Simulation summary

Compound, Symmetry, Case, Method, Result, measured
trigonal Ga3PdCo2, "P-3m1, #164", -, r2SCAN, density 9.39 g/cm3; energy above the convex hull of competing phases 69 meV/atom; cohesive energy 3.95 eV per atom; density of states at the Fermi level 0.30 per eV per atom, -
tetragonal InAuMgS2, "P4/nmm, #129", -, r2SCAN+rVV10, density 6.93 g/cm3; energy above the convex hull of competing phases 147 meV/atom; cohesive energy 3.72 eV per atom; density of states at the Fermi level 0.26 per eV per atom, -
orthorhombic Cd2AsSe4F, "Pbcn, #60", -, r2SCAN+rVV10, density 5.61 g/cm3; energy above the convex hull of competing phases 50 meV/atom; cohesive energy 2.92 eV per atom, -
orthorhombic La2Te3, "Pnma, #62", ISPIN = 1, r2SCAN+rVV10, density 6.42 g/cm3; cohesive energy 5.07 eV per atom, "La2Te3 (I-43d): cohesive energy 4.76 eV per atom (heats of formation); La2Te3 (Th3P4-defect structure, I-43d): density 6.6 g/cm³"
hexagonal Ni6Co2YLaB2, "P6/mmm, #191", -, r2SCAN, density 7.89 g/cm3; energy above the convex hull of competing phases 55 meV/atom; cohesive energy 5.15 eV per atom; density of states at the Fermi level 0.68 per eV per atom, -
trigonal TiAlN, "P3m1, #156", -, r2SCAN, density 4.02 g/cm3; energy above the convex hull of competing phases 32 meV/atom; cohesive energy 5.73 eV per atom; density of states at the Fermi level 0.30 per eV per atom, -
tetragonal LiNaS, "P4/nmm, #129", -, r2SCAN+rVV10, density 1.82 g/cm3; energy above the convex hull of competing phases 51 meV/atom; cohesive energy 3.30 eV per atom, -
monoclinic Ni3Ba3As4, "C2/m, #12", -, r2SCAN, density 6.03 g/cm3; energy above the convex hull of competing phases 83 meV/atom; cohesive energy 3.98 eV per atom; density of states at the Fermi level 0.54 per eV per atom, -
La5Rh3Se2, P-3m1, -, r2SCAN, density 7.11 g/cm3; energy above the convex hull of competing phases 30 meV/atom; density of states at the Fermi level 0.42 per eV per atom, -
triclinic SnBiBa3O4, "P-1, #2", -, r2SCAN, density 5.44 g/cm3; energy above the convex hull of competing phases 105 meV/atom; cohesive energy 4.74 eV per atom, -
rhombohedral Ni2Sr3O6, "R-3c, #167", -, r2SCAN, density 5.67 g/cm3; energy above the convex hull of competing phases 1 meV/atom; cohesive energy 5.09 eV per atom, -
orthorhombic Ga5Ca4As, "Immm, #71", -, r2SCAN, density 4.08 g/cm3; energy above the convex hull of competing phases 226 meV/atom; cohesive energy 3.11 eV per atom; density of states at the Fermi level 0.50 per eV per atom, -
monoclinic CoSbO3, "Pc, #7", -, r2SCAN+U+rVV10, density 6.18 g/cm3; energy above the convex hull of competing phases 105 meV/atom, -
monoclinic ScC3N5, "P2_1/c, #14", -, r2SCAN+rVV10, density 2.93 g/cm3; energy above the convex hull of competing phases 42 meV/atom; cohesive energy 6.22 eV per atom, -
triclinic Bi4GaZn3Y, "P1, #1", -, r2SCAN+rVV10, density 8.67 g/cm3; energy above the convex hull of competing phases 78 meV/atom; cohesive energy 2.72 eV per atom; density of states at the Fermi level 0.23 per eV per atom, -
orthorhombic RhSiSe3Cl, "Cmc2_1, #36", -, r2SCAN+rVV10, density 4.72 g/cm3; energy above the convex hull of competing phases 22 meV/atom; cohesive energy 4.06 eV per atom, -